Computed values

Crystal; Symmetry; System; Method; Remark; Result
cubic Y2O3; Ia-3; F on O's site next to F on O's site, in its lowest form at each charge; HSE06; "the pair may not be bound; not checked against measurements"; "algebraically smallest eigenvalue of Pij, the elastic dipole tensor, in the +2 charge state with EF at the valence-band edge (positive if the crystal expands) 1.5 eV; elastic dipole tensor, middle principal component, q = +2, EF at VBM, positive if the defect expands the lattice 3.3 eV; P1 in the +2 charge state for EF = Ev (elastic dipole principal values ordered P1 ≥ P2 ≥ P3, positive for dilatation of the crystal) 3.7 eV"
corundum (aluminium oxide); -; Be-for-Al substitution paired with an Al vacancy defect, in the lowest form on its migration path; PBEsol; "the pair may not be bound; a rival form or path lies close; not checked against measurements"; "algebraically smallest eigenvalue of Pij, the elastic dipole tensor, in the -4 charge state with EF at the valence-band edge (positive if the crystal expands) -1.7 eV; elastic dipole tensor, middle principal component, q = -4, EF at VBM, positive if the defect expands the lattice 15.2 eV; P1 in the -4 charge state for EF = Ev (elastic dipole principal values ordered P1 ≥ P2 ≥ P3, positive for dilatation of the crystal) 19.0 eV"
bixbyite In2O3; Ia-3; Fe on In's site, in its lowest form at each charge; r2SCAN; "the supercell may bias an open shell's anisotropy; not checked against measurements"; "algebraically smallest eigenvalue of Pij, the elastic dipole tensor, in the +2 charge state with EF at the valence-band edge (positive if the crystal expands) -11.4 eV; elastic dipole tensor, middle principal component, q = +2, EF at VBM, positive if the defect expands the lattice -11.4 eV; P1 in the +2 charge state for EF = Ev (elastic dipole principal values ordered P1 ≥ P2 ≥ P3, positive for dilatation of the crystal) -6.3 eV"
wurtzite aluminum nitride; -; B-for-Al substitution paired with a Mg-for-Al substitution, in its lowest form at each charge; DD-r²SCAN; not checked against measurements; "algebraically smallest eigenvalue of Pij, the elastic dipole tensor, in the +1 charge state with EF at the valence-band edge (positive if the crystal expands) -3.3 eV; elastic dipole tensor, middle principal component, q = +1, EF at VBM, positive if the defect expands the lattice 2.7 eV; P1 in the +1 charge state for EF = Ev (elastic dipole principal values ordered P1 ≥ P2 ≥ P3, positive for dilatation of the crystal) 7.5 eV"
diamond cubic silicon; Fd-3m; substitutional B atom paired with the C interstitial, in its lowest form at each charge; HSE06; -; "algebraically smallest eigenvalue of Pij, the elastic dipole tensor, in the -1 charge state with EF at the valence-band edge (positive if the crystal expands) -9.8 eV; elastic dipole tensor, middle principal component, q = -1, EF at VBM, positive if the defect expands the lattice -5.4 eV; P1 in the -1 charge state for EF = Ev (elastic dipole principal values ordered P1 ≥ P2 ≥ P3, positive for dilatation of the crystal) 8.1 eV"
4H-silicon carbide; -; H interstitial paired with the N interstitial, in its lowest form at each charge; DD-r²SCAN; not checked against measurements; "algebraically smallest eigenvalue of Pij, the elastic dipole tensor, in the +1 charge state with EF at the valence-band edge (positive if the crystal expands) 7.6 eV; elastic dipole tensor, middle principal component, q = +1, EF at VBM, positive if the defect expands the lattice 12.8 eV; P1 in the +1 charge state for EF = Ev (elastic dipole principal values ordered P1 ≥ P2 ≥ P3, positive for dilatation of the crystal) 32.0 eV"
HZO (HfZrO4); Pc; W-for-Hf substitution paired with a Zr vacancy defect, an ordered alloy, in its lowest form at each charge; HSE06; not checked against measurements; "algebraically smallest eigenvalue of Pij, the elastic dipole tensor, in the -2 charge state with EF at the valence-band edge (positive if the crystal expands) 5.2 eV; elastic dipole tensor, middle principal component, q = -2, EF at VBM, positive if the defect expands the lattice 9.5 eV; P1 in the -2 charge state for EF = Ev (elastic dipole principal values ordered P1 ≥ P2 ≥ P3, positive for dilatation of the crystal) 12.8 eV"
IGZO (InGaZnO4); P2/m; W-for-In substitution paired with the F interstitial, with its cations ordered, in its lowest form at each charge; r2SCAN; not checked against measurements; "algebraically smallest eigenvalue of Pij, the elastic dipole tensor, in the +2 charge state with EF at the valence-band edge (positive if the crystal expands) 4.4 eV; elastic dipole tensor, middle principal component, q = +2, EF at VBM, positive if the defect expands the lattice 9.7 eV; P1 in the +2 charge state for EF = Ev (elastic dipole principal values ordered P1 ≥ P2 ≥ P3, positive for dilatation of the crystal) 17.7 eV"
carbon (C); Fd-3m; Hf interstitial, in the lowest form on its migration path; HSE06; "a rival form or path lies close; the same calculation in r2SCAN missed its lab check"; "lowest principal elastic dipole moment at charge 0 (positive sign: defect expands the lattice) 31.4 eV; intermediate eigenvalue of the elastic dipole tensor in charge state 0 (positive for lattice expansion) 87.9 eV; elastic dipole tensor, max. principal value (q = 0, > 0 for expansion) 110.6 eV"
α-quartz silicon dioxide; P3_221; Os-for-Si substitution, in its lowest form at each charge; HSE06; "the supercell may bias an open shell's anisotropy; not checked against measurements"; "algebraically smallest eigenvalue of Pij, the elastic dipole tensor, in the +1 charge state with EF at the valence-band edge (positive if the crystal expands) -2.5 eV; elastic dipole tensor, middle principal component, q = +1, EF at VBM, positive if the defect expands the lattice 1.6 eV; P1 in the +1 charge state for EF = Ev (elastic dipole principal values ordered P1 ≥ P2 ≥ P3, positive for dilatation of the crystal) 5.0 eV"
zinc-blende GaP; F-43m; vacancy of P next to interstitial H, in its lowest form at each charge; DD-r²SCAN; not checked against measurements; "algebraically smallest eigenvalue of Pij, the elastic dipole tensor, in the +2 charge state with EF at the valence-band edge (positive if the crystal expands) 4.4 eV; elastic dipole tensor, middle principal component, q = +2, EF at VBM, positive if the defect expands the lattice 6.2 eV; P1 in the +2 charge state for EF = Ev (elastic dipole principal values ordered P1 ≥ P2 ≥ P3, positive for dilatation of the crystal) 6.2 eV"
monoclinic HfO2; P21/c; interstitial B, in its lowest form at each charge; DD-r²SCAN; not checked against measurements; "algebraically smallest eigenvalue of Pij, the elastic dipole tensor, in the -1 charge state with EF at the valence-band edge (positive if the crystal expands) 0.1 eV; elastic dipole tensor, middle principal component, q = -1, EF at VBM, positive if the defect expands the lattice 7.7 eV; P1 in the -1 charge state for EF = Ev (elastic dipole principal values ordered P1 ≥ P2 ≥ P3, positive for dilatation of the crystal) 16.3 eV"
baddeleyite (zirconium oxide); -; C-for-O substitution paired with an O vacancy defect, in its lowest form at each charge; r2SCAN; not checked against measurements; "lowest principal elastic dipole moment at charge 0 (positive sign: defect expands the lattice) 3.3 eV; intermediate eigenvalue of the elastic dipole tensor in charge state 0 (positive for lattice expansion) 5.5 eV; elastic dipole tensor, max. principal value (q = 0, > 0 for expansion) 8.3 eV"
rock-salt magnesia; -; N-for-O substitution paired with the H interstitial, in its lowest form at each charge; DD-r²SCAN; not checked against measurements; "lowest principal elastic dipole moment at charge 0 (positive sign: defect expands the lattice) 2.3 eV; intermediate eigenvalue of the elastic dipole tensor in charge state 0 (positive for lattice expansion) 7.7 eV; elastic dipole tensor, max. principal value (q = 0, > 0 for expansion) 7.7 eV"
wurtzite GaN; P63mc; O on N's site next to interstitial F, in its lowest form at each charge; HSE06; not checked against measurements; "lowest principal elastic dipole moment at charge 0 (positive sign: defect expands the lattice) 8.2 eV; intermediate eigenvalue of the elastic dipole tensor in charge state 0 (positive for lattice expansion) 8.2 eV; elastic dipole tensor, max. principal value (q = 0, > 0 for expansion) 16.5 eV"
beta-gallia; C2/m; C-for-O substitution paired with a Mg-for-Ga substitution, in its lowest form at each charge; r2SCAN; "the supercell may bias an open shell's anisotropy; not checked against measurements"; "lowest principal elastic dipole moment at charge 0 (positive sign: defect expands the lattice) -0.5 eV; intermediate eigenvalue of the elastic dipole tensor in charge state 0 (positive for lattice expansion) 10.1 eV; elastic dipole tensor, max. principal value (q = 0, > 0 for expansion) 12.7 eV"
beta-silicon nitride; -; C-for-Si substitution paired with an O-for-N substitution, in its lowest form at each charge; r2SCAN; not checked against measurements; "algebraically smallest eigenvalue of Pij, the elastic dipole tensor, in the -1 charge state with EF at the valence-band edge (positive if the crystal expands) -11.7 eV; elastic dipole tensor, middle principal component, q = -1, EF at VBM, positive if the defect expands the lattice -6.9 eV; P1 in the -1 charge state for EF = Ev (elastic dipole principal values ordered P1 ≥ P2 ≥ P3, positive for dilatation of the crystal) 3.0 eV"
α-Ti; P63/mmc; interstitial O, in the lowest form on its migration path; r2SCAN; the same calculation in PBEsol missed its lab check; "lowest principal value of the force dipole tensor (positive when it dilates the crystal) 2.0 eV; median of the three elastic dipole tensor eigenvalues (positive when the crystal tends to expand) 2.0 eV; highest principal component of the elastic dipole tensor, P_max (positive for expansion of the host) 3.7 eV"
CuAu-I ordered InGaAs2; P-4m2; Si on Ga's site, an ordered alloy, in its lowest form at each charge; r2SCAN; not checked against measurements; "algebraically smallest eigenvalue of Pij, the elastic dipole tensor, in the +1 charge state with EF at the valence-band edge (positive if the crystal expands) -2.1 eV; elastic dipole tensor, middle principal component, q = +1, EF at VBM, positive if the defect expands the lattice 0.0 eV; P1 in the +1 charge state for EF = Ev (elastic dipole principal values ordered P1 ≥ P2 ≥ P3, positive for dilatation of the crystal) 0.0 eV"
rutile GeO2; P42/mnm; Zn on Ge's site, in its lowest form at each charge; DD-r²SCAN; "the supercell may bias an open shell's anisotropy; not checked against measurements"; "lowest principal elastic dipole moment at charge 0 (positive sign: defect expands the lattice) 8.5 eV; intermediate eigenvalue of the elastic dipole tensor in charge state 0 (positive for lattice expansion) 15.8 eV; elastic dipole tensor, max. principal value (q = 0, > 0 for expansion) 19.5 eV"
L12 scandium trialuminide; -; Ir-for-Al substitution; RPBE; not checked against measurements; "lowest principal value of the force dipole tensor (positive when it dilates the crystal) -3.8 eV; median of the three elastic dipole tensor eigenvalues (positive when the crystal tends to expand) -1.2 eV; highest principal component of the elastic dipole tensor, P_max (positive for expansion of the host) -1.2 eV"
diamond-cubic Ge; Fd-3m; Ta on Ge's site, in its lowest form at each charge; HSE06; -; "lowest principal elastic dipole moment at charge 0 (positive sign: defect expands the lattice) 3.4 eV; intermediate eigenvalue of the elastic dipole tensor in charge state 0 (positive for lattice expansion) 3.4 eV; elastic dipole tensor, max. principal value (q = 0, > 0 for expansion) 5.9 eV"
cuprite (dicopper oxide); -; Zn-for-Cu substitution, in its lowest form at each charge; r2SCAN; not checked against measurements; "algebraically smallest eigenvalue of Pij, the elastic dipole tensor, in the -1 charge state with EF at the valence-band edge (positive if the crystal expands) 1.5 eV; elastic dipole tensor, middle principal component, q = -1, EF at VBM, positive if the defect expands the lattice 2.1 eV; P1 in the -1 charge state for EF = Ev (elastic dipole principal values ordered P1 ≥ P2 ≥ P3, positive for dilatation of the crystal) 3.5 eV"
zinc-blende SiGe; F-43m; interstitial Hf, an ordered alloy, in the lowest form on its migration path; HSE06; not checked against measurements; "lowest principal elastic dipole moment at charge 0 (positive sign: defect expands the lattice) 6.9 eV; intermediate eigenvalue of the elastic dipole tensor in charge state 0 (positive for lattice expansion) 8.1 eV; elastic dipole tensor, max. principal value (q = 0, > 0 for expansion) 8.1 eV"